As2 Cd1 Hg4 I4 (#4) by r2SCANh => calculated widest band gap in the vicinity of the Fermi level 1.535 eV, calculated energy of the lowest unoccupied state relative to the highest occupied state 1.535 eV
C5 Nb1 Si4 (#156), tantalum substitutional on niobium, 1 in 7 by GAM (remark: doubtful: it includes the strain energy of another functional's geometry) => ΔE_sub -0.05 eV
Al2 Co2 Ni3 (#12) by AM05 => density of states within about 0.2 eV of the Fermi energy 0.933 states/eV per atom, DOS spin polarization near EF -37.94 %, highest spin magnetic moment among all atomic sites 1.254 Bohr magnetons
KZrTe2, (11-20) film, about 8 Å thick (on the ordered crystal's own axes) by DFT (PBEsol) => density of states within about 0.2 eV of the Fermi energy 0.577 states/eV per atom